crystal  system  theory  remark  zero-point correction to the activation energy of permeation from F2 gas [eV]
additional F atom in a-Ir45Ta55  averaged over the simulated samples  r²SCAN  not checked against measurements; the search's rougher settings may have chosen the wrong site or path; an unconverged hop may be higher; a learned potential made the glass  0.02